{"formula": "CaRu2Sb2", "sg": "I4/mmm, tetragonal", "xc": "r2SCAN", "ε″ (interband, 0.5 eV)": 13, "ε″ (interband, 0.75 eV)": 15, "ε″ (interband, 1 eV)": 13, "ε″ (interband, 1.25 eV)": 16, "ε″ (interband, 1.5 eV)": 19, "ε″ (interband, 2 eV)": 17}
{"formula": "Rb3Ag2PdF9", "sg": "P-3m1, trigonal", "xc": "r2SCAN", "F 2p PDOS per atom integrated over occupied states": 5.7, "DOS-weighted average of E − EF over occupied F 2p states [eV]": -4.24}
{"formula": "LaGdO3", "sg": "Pnma, orthorhombic", "xc": "r2SCAN", "Néel temperature [K]": 2.6, "TMF [K]": 3.8, "ΘCW [K]": -4.1, "magnon bandwidth [meV]": 0.28, "maximum spin wave speed c_max [km s⁻¹]": 0.12, "min. magnon speed [km s⁻¹]": 0.08}
{"formula": "Na4MgSi2Se6", "sg": "C2", "xc": "r2SCAN", "rigidity modulus [GPa]": 21.0, "Young's modulus E [GPa]": 51.5, "Poisson's coefficient ν": 0.23, "ρ [g/cc]": 3.50, "bulk modulus under hydrostatic loading [GPa]": 31.3, "AU": 0.16, "experiment": "density 3.506 g/cm³ (monoclinic, from X-ray cell)"}